Calculated properties

PBEsol on r²SCAN geometries run on ZnTe (F-43m), slip by 1/6[11-2] on (111), in the glide set, under 3% compressive strain along the plane's normal, counting the work against that constant stress (remark: not checked against measurements) finished: unstable stacking fault energy γ_usf with relaxation only normal to the slip plane = 762 mJ/m², generalized stacking fault energy (GSFE) at the end of the slip path, relaxed only normal to the fault plane = 33.7 mJ/m²
r²SCAN with semicore states run on a-InGaZnO4 (cooling rate 3 K/ps), O atom (bonded to 3 In and 1 Ga at 1.84 to 2.55 Å), defect-free, quenched sample 7 (remark: such values missed their lab check; a learned potential made the glass) finished: C_Q(¹⁷O) = 3.61 MHz
optB88-vdW//rev-vdW-DF2 run on reaction Mo(N(CH3)2)4* → Mo(CH3NCH2)(N(CH3)2)3* + H* on Mo(111) (remark: the same calculation in rev-vdW-DF2 missed its lab check) finished: activation energy from the adsorbed reactant = 0.33 eV, ETS − E(gas-phase reactant) = -3.25 eV
r²SCAN+rVV10 run on Co on free-standing 1L h-BN with a V_B whose 3 under-coordinated rim atoms are replaced by O (remark: not checked against measurements; assumes that the spin changes freely) finished: through-sheet diffusion barrier from where the atom lands = 2.05 eV
r²SCAN ΔSCF run on amorphous In-Ga-Zn oxide (In:Ga:Zn = 2:1:1), In atom (with a share of the trapped electrons; neighbours O at 2.13, 2.24, 2.27 and 2.35 Å; nearest metal Zn at 2.73 Å; 3.96 Å from the defect) at interstitial H (charge -1; as a hydroxyl; nearest metals Ga at 2.4 Å, In at 2.7 Å, In at 2.9 Å, Zn at 2.9 Å and In at 3.1 Å) (remark: not checked against measurements; a learned potential made the glass; the structure isn't a minimum in HSE06; it may ionize in a larger cell; metals trap two of the electrons, and in HSE06 such forms are almost never as stable as charge +1; includes a lasting rearrangement of the glass; without the cell's charged background, about 0.2 eV higher per unit of positive charge) finished: In 3d binding energy relative to the average for indium in the defect-free film = -0.53 eV
BEEF-vdW on rescaled rev-vdW-DF2 geometries run on Al-doped Ir(111) (one substitutional Al in the topmost layer) (remark: the same calculation in rev-vdW-DF2 missed its lab check on pure metals) finished: reaction energy ΔE for host + Al(s) → Al-substituted host + Ir(s) = -1.72 eV, segregation energy relative to the equivalent site 4.4 Å below the surface (negative if this site is favored) = -0.40 eV
B2GP-PLYP-D3(BJ)//ωB97X-D3(BJ) run on dissociative electron capture by gaseous NbOBr2 to give NbBr2⁻ and atomic oxygen (remark: not checked against measurements; a ground state's spin is unsure) finished: thermochemical threshold at 0 K = 5.98 eV
HSE run on monoclinic HfO2 (P21/c), Cu on Hf's site, net spin 2 μB at charge +1 and 1 μB at charge 0 (remark: the same atoms are lower as another defect; the spin is unsure; the host also self-traps holes; such energies were too low in their lab check) finished: vertical photoionisation energy for hole release from charge state +1 = 1.39 eV
ωB97M-V/C-PCM//B3LYP-D4 run on the aqueous cleavage of the Si-Si bond of Si(SiH3)2F-SiH3 (a cluster model of silicon) by water, 3 further explicit waters, in pure water, an alternative to the lowest path found, associative path (remark: this method missed its lab check) finished: Δ‡G at 25 °C (greatest increase from the reactants or any preceding local minimum) = 121.3 kJ/mol
PBEsol + Landauer transport run on Σ27 (115)[1-10] symmetric tilt grain boundary in rock-salt TiC (remark: the same calculation in r2SCAN missed its lab check on pure metals' clean boundaries) finished: area-specific resistance = 22.6 fΩ m², average reflection probability R = 87.6 %, Landauer conductance per unit area = 0.03881 ×10¹⁵ S/m²
PBEsol + Boltzmann transport with a constant mean free path run on cubic platinum dibismuthide, r2SCAN structure (remark: the same calculation in r2SCAN missed its lab check; without dispersion, so weakly bound layers or chains may lie too far apart; the mean Hall coefficient's sign depends on the scattering that is assumed) finished: ordinary Hall coefficient R0 in the weak-field limit at 295 K (negative for electron-like carriers) = 4.37 ×10⁻¹⁰ m³/C
r²SCAN+rVV10 run on single HF molecule on suspended graphene with one H-terminated nanopore (ten atoms of two adjacent rings missing, one H on each of 8 rim atoms), in its physisorption well finished: smallest separation between fluorine in the molecule and hydrogen in the sheet = 2.49 Å, F-H bond length in the molecule = 0.938 Å, maximum displacement of the membrane atoms = 0.73 Å, total spin magnetic moment = 0.00 μB
ωB97M-V/C-PCM//B3LYP-D4 run on reaction HF + In(OH)2(NHIn(OH)2(H2O))(H2O) → In(OH)2(NH2)(H2O) + InF(OH)2(H2O) in water, undissociated molecules at 1 mol/L in pure water, no explicit solvent (remark: checked against only a few measurements) finished: free energy of reaction ΔGr (T = 25 °C) = -39.7 kJ/mol
ωB97M-V/SMD//B3LYP-D4 run on first transition state in the aqueous cleavage of the In-O bond of In(OH)2(H2O)-OSn(OH)3 (a cluster model of an oxide of In, Ga, Zn or Sn, such as IGZO or ITO) by oxalic acid, 3 further explicit waters, etchant at 1 mol/L, a path on which the metal first binds the new group; at this point: In-O forms finished: bond order (Wiberg) of the In–O linkage to the departing fragment = 0.35, charge of the central In in Knizia's intrinsic atomic orbital scheme = 1.64 e, intrinsic atomic orbital (IAO) charge of the departing oxygen = -0.88 e, WBI of the forming In–O bond = 0.12
rev-vdW-DF2 run on CoH(PF3)3 adsorbed on the Co/Si termination of CoSi(100) finished: closest Co(ads)–Si(surf) contact = 2.21 Å, d_min(Co_ads-Co_surf) = 2.72 Å, closest P(ads)–Co(surf) contact = 2.23 Å, closest H(ads)–Co(surf) contact = 1.64 Å, longest Co-P bond length in the adsorbate = 2.36 Å, longest F-P bond length in the adsorbate = 1.64 Å
DD-PBE0 on HSE06 geometries run on silicon, substitutional Zn (Zn_{Si}), charge 0, spin 1, about C3v symmetry, nucleus: Si with 1 Zn at 2.34 Å and 3 Si at 2.34 Å, 2.34 Å from the atom with the most spin (remark: the ground state is unsure; sensitive to the k-mesh) finished: net spin within the atom's Voronoi cell = 0.015 electrons